First-principles data

Calculations on trigonal Al1 Fe9 Ga2 (space group P-3m1) with PBEsol+DMFT yield a maximum dynamically screened moment of a d shell in the paramagnetic state of 1.759 μ_B and a maximum equal-time d-shell moment of 2.314 μ_B.

With DFT-PBEsol, we obtain for a neutral Pt-on-Ti antisite (13-fold site) in Ti3Pt4Si4 (space group C2/m) (33-atom cell) a mean density of states in a window of roughly ±0.4 eV centred on E_F of 0.565 states/eV per atom.

With r²SCAN+D3(BJ)-ATM, we obtain for trigonal Mg5 P4 Sr1 (space group P-3m1) a volume per atom of 21 Å^3/atom.

Calculations on trigonal C3 N3 Nb2 W4 (space group P3m1) with SevenNet-l3i5 (machine-learned potential) yield an elastic modulus C44 of 92.26 GPa and a ν_H of 0.352.

With r²SCAN+D4, we obtain for hexagonal I1 O1 Rb3 (space group P6_3/mmc) a volume per atom of 36 Å^3/atom.

Calculations on BeTlCl3 (space group C2/m) with DFT-PBEsol yield a VRH shear modulus G of 6.10 GPa, a Young's modulus (Voigt–Reuss–Hill average) of 15.82 GPa, a ν_H of 0.297, a polycrystalline longitudinal sound velocity of 2.205 km/s and an aggregate shear-wave velocity V_S of 1.185 km/s.

With r²SCAN+rVV10, we obtain for a neutral antimony vacancy in hexagonal Ni2 Sb1 Sn1 (space group P-6m2) (32 atoms/cell) a mean density of states in a window of roughly ±0.4 eV centred on E_F of 0.499 states/eV per atom.

Calculations on the (1 0 0) surface of orthorhombic perovskite NaCoF3 (film 11.2 angstroms in thickness) with HSEsol (remark: not the ground state) yield an electron affinity of 2.3 eV.

Calculations on the (11-20) surface of trigonal Ge1 S2 Sc3 (space group P-3m1) (film 5.6 angstroms in thickness) with r²SCAN+SOC yield a calculated VBM–CBM gap of 0.0 eV.

Calculations on neutral antisite zinc on the cadmium sublattice (next to 3 S and 1 Te) in monoclinic Cd2 S3 Te1 Zn2 (space group Pm) (32 atoms/cell) with N12 yield a calculated maximum gap around the Fermi energy of 0.862 eV and a calculated energy gap between occupied and unoccupied states of 0.862 eV.

With DFT-r2SCAN, we obtain for the (11-20) surface of rhombohedral Ba1 P2 Zr1 (space group R-3m) (film 9.8 angstroms in thickness) a mean density of states in a window of roughly ±0.2 eV centred on E_F of 0.189 states/eV per atom.

With r²SCAN-L, we obtain for rhombohedral Cr9 Mo4 (space group R-3m) a calculated VBM–CBM gap of 0.0 eV.

Calculations on monoclinic Pb3 S5 Sn2 (space group C2/m) with PET-OMat-S (machine-learned potential) yield an E_form of -0.5 eV/atom.

Calculations on Se substituting for Cd in Cd2SnO4 (space group Pbam) (1 in 8) with DFT-r2SCAN (remark: doubtful: the k-points may have missed a band edge, or a crossing of bands) yield a calculated energy gap between occupied and unoccupied states of 0.029 eV.

With DFT-r2SCAN, we obtain for neutral antisite titanium on the zinc sublattice in tetragonal Mg1 Ti1 Zn2 (space group P4/mmm) (32 atoms/cell) a mean density of states in a window of roughly ±0.4 eV centred on E_F of 0.625 states/eV per atom.

With DFT-HSE06, we obtain for the (0 1 0) surface of monoclinic F6 In2 Ti1 (space group C2/m) (film 7.5 angstroms in thickness) a valence band maximum below the vacuum level of 6.7 eV.